At the DD-PBE0 level, Cl on O's site in amorphous In-Ga-Zn oxide (In:Ga:Zn = 1:3:6) (at an O site originally bonded to Ga at 1.84 Å, Zn at 1.99 Å, Zn at 2.01 Å, Zn at 2.07 Å) (remark: a learned potential made the glass; not checked against measurements; one site in one model) shows a reaction energy of filling the O vacancy (negative if favourable) (from ½Cl2, charge 0 when empty and +1 when filled, Fermi level at the conduction band minimum) of -1.68 eV and a reaction energy of filling the O vacancy (negative if favourable) (from ½Cl2, charge +2 when empty and +1 when filled, Fermi level at the conduction band minimum) of -2.72 eV.

At the DFT-r2SCAN level, N occupying the oxygen site in underdense a-InGaZnO4 (ρ = 4.75 g cm⁻³) (oxygen site, original nearest neighbors: Ga 1.83 Å, Zn 2.00 Å, In 2.06 Å) (remark: a learned potential made the glass; not checked against measurements, and a related check on crystals missed; one site in one model) shows a reaction energy of filling the O vacancy (negative if favourable) (from ½N2, charge 0 when empty and -1 when filled, Fermi level at the conduction band minimum) of 0.17 eV and a reaction energy of filling the O vacancy (negative if favourable) (from ½N2, charge +2 when empty and -1 when filled, Fermi level at the conduction band minimum) of -0.32 eV.

At the DFT-r2SCAN level, substitutional F on the O site in amorphous In-Zn-O (In:Zn = 2:1) (O site originally coordinated by two Zn at 2.07 and 2.10 Å and two In at 2.17 and 2.32 Å) (remark: a learned potential made the glass; not checked against measurements; one site in one model) shows a reaction energy of filling the O vacancy (negative if favourable) (from ½F2, charge +2 when empty and +1 when filled, Fermi level at the conduction band minimum) of -4.05 eV.

According to DFT-HSE06, F on O's site in amorphous Ga-Zn oxide (Ga:Zn = 1:1) (at an O site originally bonded to Ga at 1.84 Å, Ga at 1.86 Å, Zn at 1.94 Å) (remark: a learned potential made the glass; not checked against measurements; one site in one model) has a reaction energy of filling the O vacancy (negative if favourable) (from ½F2, charge 0 when empty and +1 when filled, Fermi level at the conduction band minimum) of -3.37 eV and a reaction energy of filling the O vacancy (negative if favourable) (from ½F2, charge +2 when empty and +1 when filled, Fermi level at the conduction band minimum) of -4.53 eV.

According to DD-PBE0, N on O's site in amorphous In-Ga-Zn oxide (In:Ga:Zn = 1:3:2) (at an O site originally bonded to Ga at 1.87 Å, Ga at 1.87 Å, Ga at 1.88 Å) (remark: a learned potential made the glass; not checked against measurements, and a related check on crystals missed; one site in one model) has a reaction energy of filling the O vacancy (negative if favourable) (from ½N2, charge 0 when empty and -1 when filled, Fermi level at the conduction band minimum) of -1.59 eV and a reaction energy of filling the O vacancy (negative if favourable) (from ½N2, charge +2 when empty and -1 when filled, Fermi level at the conduction band minimum) of -3.69 eV.

At the HSE06 (relaxed in HSE06) level, the F_O defect in a-In-Ga-Zn-O with a cation ratio of In:Ga:Zn = 2:1:3 (threefold O site in the pristine host, with Zn at 1.89 Å and In at 2.05 and 2.12 Å) (remark: a learned potential made the glass; not checked against measurements; one site in one model) shows a reaction energy of filling the O vacancy (negative if favourable) (from ½F2, charge 0 when empty and +1 when filled, Fermi level at the conduction band minimum) of -4.81 eV and a reaction energy of filling the O vacancy (negative if favourable) (from ½F2, charge +2 when empty and +1 when filled, Fermi level at the conduction band minimum) of -4.54 eV.

At the DFT-HSE06 level, N on O's site in amorphous Ga2O3 (at an O site originally bonded to Ga at 1.85 Å, Ga at 1.85 Å, Ga at 1.96 Å) (remark: a learned potential made the glass; not checked against measurements, and a related check on crystals missed; one site in one model) shows a reaction energy of filling the O vacancy (negative if favourable) (from ½N2, charge 0 when empty and -1 when filled, Fermi level at the conduction band minimum) of 0.17 eV and a reaction energy of filling the O vacancy (negative if favourable) (from ½N2, charge +2 when empty and -1 when filled, Fermi level at the conduction band minimum) of -1.17 eV.

At the HISS level, substitutional N on the O site in amorphous In-Zn-O (In:Zn = 1:1) (site: O, original first shell: 3 Zn at 1.92/1.96/2.04 Å + 1 In at 2.21 Å) (remark: a learned potential made the glass; not checked against measurements, and a related check on crystals missed; one site in one model) shows a reaction energy of filling the O vacancy (negative if favourable) (from ½N2, charge 0 when empty and -1 when filled, Fermi level at the conduction band minimum) of 0.49 eV and a reaction energy of filling the O vacancy (negative if favourable) (from ½N2, charge +2 when empty and -1 when filled, Fermi level at the conduction band minimum) of 0.92 eV.

At the DD-PBE0 level, the Cl_O defect in a-In-Ga-Zn-O with a cation ratio of In:Ga:Zn = 1:1:4 (O site originally coordinated by two Ga at 1.85 and 1.85 Å and one Zn at 1.92 Å) (remark: a learned potential made the glass; not checked against measurements; one site in one model) shows a reaction energy of filling the O vacancy (negative if favourable) (from ½Cl2, charge 0 when empty and +1 when filled, Fermi level at the conduction band minimum) of -1.37 eV and a reaction energy of filling the O vacancy (negative if favourable) (from ½Cl2, charge +2 when empty and +1 when filled, Fermi level at the conduction band minimum) of -2.42 eV.

According to HSE06 (relaxed in HSE06), substitutional Cl on the O site in amorphous In-Ga-O (In:Ga = 1:2) (site mean) (remark: a learned potential made the glass; not checked against measurements) has a reaction energy of filling the O vacancy (negative if favourable) (from ½Cl2, charge 0 when empty and +1 when filled, Fermi level at the conduction band minimum) of -1.44 eV and a reaction energy of filling the O vacancy (negative if favourable) (from ½Cl2, charge +2 when empty and +1 when filled, Fermi level at the conduction band minimum) of -1.63 eV.

At the DD-PBE0 level, the N_O defect in a-In-Ga-Zn-O with a cation ratio of In:Ga:Zn = 1:1:2 (first shell of the O site before the defect is introduced: Ga at 1.83 Å, Zn at 1.95, 1.97 and 2.05 Å) (remark: a learned potential made the glass; not checked against measurements, and a related check on crystals missed; one site in one model) shows a reaction energy of filling the O vacancy (negative if favourable) (from ½N2, charge 0 when empty and -1 when filled, Fermi level at the conduction band minimum) of -0.50 eV and a reaction energy of filling the O vacancy (negative if favourable) (from ½N2, charge +2 when empty and -1 when filled, Fermi level at the conduction band minimum) of -2.12 eV.

According to DD-PBE0, the N_O defect in a-In-Ga-Zn-O with a cation ratio of In:Ga:Zn = 2:1:1 (oxygen site, original nearest neighbors: Ga 1.84 Å, Zn 1.86 Å, In 2.14 Å) (remark: a learned potential made the glass; not checked against measurements, and a related check on crystals missed; one site in one model) has a reaction energy of filling the O vacancy (negative if favourable) (from ½N2, charge 0 when empty and -1 when filled, Fermi level at the conduction band minimum) of -0.06 eV and a reaction energy of filling the O vacancy (negative if favourable) (from ½N2, charge +2 when empty and -1 when filled, Fermi level at the conduction band minimum) of -0.31 eV.

At the DD-PBE0 level, the F_O defect in a-In-Ga-Zn-O with a cation ratio of In:Ga:Zn = 3:1:1 (first shell of the O site before the defect is introduced: Ga at 1.87 Å, In at 2.18, 2.25 and 2.30 Å) (remark: a learned potential made the glass; not checked against measurements; one site in one model) shows a reaction energy of filling the O vacancy (negative if favourable) (from ½F2, charge 0 when empty and +1 when filled, Fermi level at the conduction band minimum) of -4.09 eV and a reaction energy of filling the O vacancy (negative if favourable) (from ½F2, charge +2 when empty and +1 when filled, Fermi level at the conduction band minimum) of -4.96 eV.

According to HISS, substitutional F on the O site in amorphous Ga-Zn-O (Ga:Zn = 5:1) (3-fold O site, pre-defect bonds to Ga of 1.83/1.86/1.93 Å) (remark: a learned potential made the glass; not checked against measurements; one site in one model) has a reaction energy of filling the O vacancy (negative if favourable) (from ½F2, charge 0 when empty and +1 when filled, Fermi level at the conduction band minimum) of -3.51 eV and a reaction energy of filling the O vacancy (negative if favourable) (from ½F2, charge +2 when empty and +1 when filled, Fermi level at the conduction band minimum) of -6.39 eV.

At the HSE06 (relaxed in HSE06) level, substitutional F on the O site in amorphous In-Zn-O (In:Zn = 1:2) (3-fold O site, pre-defect bonds to Zn of 1.86/1.90/1.90 Å) (remark: a learned potential made the glass; not checked against measurements; one site in one model) shows a reaction energy of filling the O vacancy (negative if favourable) (from ½F2, charge 0 when empty and +1 when filled, Fermi level at the conduction band minimum) of -4.16 eV and a reaction energy of filling the O vacancy (negative if favourable) (from ½F2, charge +2 when empty and +1 when filled, Fermi level at the conduction band minimum) of -4.61 eV.

According to HISS, the F_O defect in a-In-Ga-Zn-O with a cation ratio of In:Ga:Zn = 4:2:3 (oxygen site, original nearest neighbors: Ga 1.80 Å, Zn 1.89 Å, In 2.14 Å) (remark: a learned potential made the glass; not checked against measurements; one site in one model) has a reaction energy of filling the O vacancy (negative if favourable) (from ½F2, charge 0 when empty and +1 when filled, Fermi level at the conduction band minimum) of -4.24 eV and a reaction energy of filling the O vacancy (negative if favourable) (from ½F2, charge +2 when empty and +1 when filled, Fermi level at the conduction band minimum) of -5.16 eV.

According to DD-PBE0, the N_O defect in a-In-Ga-Zn-O with a cation ratio of In:Ga:Zn = 2:3:1 (O site originally coordinated by two Ga at 1.86 and 2.06 Å and two In at 2.20 and 2.23 Å) (remark: a learned potential made the glass; not checked against measurements, and a related check on crystals missed; one site in one model) has a reaction energy of filling the O vacancy (negative if favourable) (from ½N2, charge 0 when empty and -1 when filled, Fermi level at the conduction band minimum) of -1.27 eV and a reaction energy of filling the O vacancy (negative if favourable) (from ½N2, charge +2 when empty and -1 when filled, Fermi level at the conduction band minimum) of -2.58 eV.

According to DFT-HSE06, F on O's site in amorphous In-Ga-Zn oxide (In:Ga:Zn = 2:1:2) (at an O site originally bonded to Zn at 1.97 Å, In at 2.04 Å, In at 2.09 Å) (remark: a learned potential made the glass; not checked against measurements; one site in one model) has a reaction energy of filling the O vacancy (negative if favourable) (from ½F2, charge 0 when empty and +1 when filled, Fermi level at the conduction band minimum) of -4.77 eV and a reaction energy of filling the O vacancy (negative if favourable) (from ½F2, charge +2 when empty and +1 when filled, Fermi level at the conduction band minimum) of -5.08 eV.

At the DFT-r2SCAN level, substitutional N on the O site in amorphous In-Ga-O (In:Ga = 3:1) (first shell of the O site before the defect is introduced: Ga at 1.97 Å, In at 2.12, 2.19 and 2.32 Å) (remark: a learned potential made the glass; not checked against measurements, and a related check on crystals missed; one site in one model) shows a reaction energy of filling the O vacancy (negative if favourable) (from ½N2, charge +2 when empty and -1 when filled, Fermi level at the conduction band minimum) of 2.71 eV.

According to HSE06 (relaxed in HSE06), substitutional F on the O site in amorphous In-Ga-O (In:Ga = 1:1) (threefold O site in the pristine host, with Ga at 1.83 Å and In at 2.09 and 2.10 Å) (remark: a learned potential made the glass; not checked against measurements; one site in one model) has a reaction energy of filling the O vacancy (negative if favourable) (from ½F2, charge +2 when empty and +1 when filled, Fermi level at the conduction band minimum) of -3.87 eV.

At the DD-PBE0 level, chlorine substituting for oxygen in amorphous In2O3 (3-fold O site, pre-defect bonds to In of 2.09/2.14/2.17 Å) (remark: a learned potential made the glass; not checked against measurements; one site in one model) shows a reaction energy of filling the O vacancy (negative if favourable) (from ½Cl2, charge +2 when empty and +1 when filled, Fermi level at the conduction band minimum) of -1.00 eV.

At the HISS level, substitutional Cl on the O site in amorphous In-Zn-O (In:Zn = 5:1) (at an O site originally bonded to Zn at 2.04 Å, In at 2.27 Å, In at 2.32 Å, In at 2.43 Å, In at 2.53 Å) (remark: a learned potential made the glass; not checked against measurements; one site in one model) shows a reaction energy of filling the O vacancy (negative if favourable) (from ½Cl2, charge +2 when empty and +1 when filled, Fermi level at the conduction band minimum) of -2.13 eV.

At the DFT-HSE06 level, F on O's site in amorphous In-Ga-Zn oxide (In:Ga:Zn = 1:2:1) (at an O site originally bonded to Ga at 1.82 Å, Ga at 1.85 Å, Ga at 2.09 Å) (remark: a learned potential made the glass; not checked against measurements; one site in one model) shows a reaction energy of filling the O vacancy (negative if favourable) (from ½F2, charge 0 when empty and +1 when filled, Fermi level at the conduction band minimum) of -3.82 eV and a reaction energy of filling the O vacancy (negative if favourable) (from ½F2, charge +2 when empty and +1 when filled, Fermi level at the conduction band minimum) of -4.98 eV.

At the DD-PBE0 level, Cl on O's site in amorphous In-Ga-Zn oxide (In:Ga:Zn = 5:1:3) (at an O site originally bonded to Ga at 1.79 Å, Zn at 1.88 Å, In at 2.10 Å) (remark: a learned potential made the glass; not checked against measurements; one site in one model) shows a reaction energy of filling the O vacancy (negative if favourable) (from ½Cl2, charge 0 when empty and +1 when filled, Fermi level at the conduction band minimum) of -0.99 eV and a reaction energy of filling the O vacancy (negative if favourable) (from ½Cl2, charge +2 when empty and +1 when filled, Fermi level at the conduction band minimum) of -0.94 eV.

According to DD-PBE0, F on O's site in amorphous In-Zn oxide (In:Zn = 1:3) (at an O site originally bonded to Zn at 1.98 Å, Zn at 2.03 Å, Zn at 2.04 Å, In at 2.06 Å) (remark: a learned potential made the glass; not checked against measurements; one site in one model) has a reaction energy of filling the O vacancy (negative if favourable) (from ½F2, charge 0 when empty and +1 when filled, Fermi level at the conduction band minimum) of -4.31 eV and a reaction energy of filling the O vacancy (negative if favourable) (from ½F2, charge +2 when empty and +1 when filled, Fermi level at the conduction band minimum) of -4.28 eV.

According to HISS, the F_O defect in a-In-Ga-Zn-O with a cation ratio of In:Ga:Zn = 3:1:2 (O site coordinated by one Ga (1.85 Å), two Zn (2.02, 2.05 Å) and one In (2.11 Å) in the pristine host) (remark: a learned potential made the glass; not checked against measurements; one site in one model) has a reaction energy of filling the O vacancy (negative if favourable) (from ½F2, charge 0 when empty and +1 when filled, Fermi level at the conduction band minimum) of -3.98 eV and a reaction energy of filling the O vacancy (negative if favourable) (from ½F2, charge +2 when empty and +1 when filled, Fermi level at the conduction band minimum) of -3.86 eV.

At the DFT-HSE06 level, the F_O defect in a-In-Ga-Zn-O with a cation ratio of In:Ga:Zn = 5:1:6 (host O site with Zn/In/In/Zn neighbours originally at 1.97/2.05/2.12/2.33 Å) (remark: a learned potential made the glass; not checked against measurements; one site in one model) shows a reaction energy of filling the O vacancy (negative if favourable) (from ½F2, charge 0 when empty and +1 when filled, Fermi level at the conduction band minimum) of -4.15 eV and a reaction energy of filling the O vacancy (negative if favourable) (from ½F2, charge +2 when empty and +1 when filled, Fermi level at the conduction band minimum) of -3.90 eV.

According to HISS, F on O's site in amorphous In-Ga-Zn oxide (In:Ga:Zn = 1:4:1) (at an O site originally bonded to Ga at 1.83 Å, Ga at 1.87 Å, In at 2.25 Å) (remark: a learned potential made the glass; not checked against measurements; one site in one model) has a reaction energy of filling the O vacancy (negative if favourable) (from ½F2, charge 0 when empty and +1 when filled, Fermi level at the conduction band minimum) of -4.20 eV and a reaction energy of filling the O vacancy (negative if favourable) (from ½F2, charge +2 when empty and +1 when filled, Fermi level at the conduction band minimum) of -5.81 eV.

According to HISS, the F_O defect in a-In-Ga-Zn-O with a cation ratio of In:Ga:Zn = 10:1:1 (first shell of the O site before the defect is introduced: Ga at 1.86 Å, In at 2.18, 2.24 and 2.28 Å) (remark: a learned potential made the glass; not checked against measurements; one site in one model; includes a lasting rearrangement of the glass) has a reaction energy of filling the O vacancy (negative if favourable) (from ½F2, charge 0 when empty and +1 when filled, Fermi level at the conduction band minimum) of -4.97 eV and a reaction energy of filling the O vacancy (negative if favourable) (from ½F2, charge +2 when empty and +1 when filled, Fermi level at the conduction band minimum) of -5.17 eV.

According to DFT-HSE06, substitutional N on the O site in amorphous Ga-Zn-O (Ga:Zn = 1:2) (threefold O site in the pristine host, with Ga at 1.82 Å and Zn at 1.92 and 1.99 Å) (remark: a learned potential made the glass; not checked against measurements, and a related check on crystals missed; one site in one model) has a reaction energy of filling the O vacancy (negative if favourable) (from ½N2, charge 0 when empty and -1 when filled, Fermi level at the conduction band minimum) of -0.18 eV and a reaction energy of filling the O vacancy (negative if favourable) (from ½N2, charge +2 when empty and -1 when filled, Fermi level at the conduction band minimum) of -1.51 eV.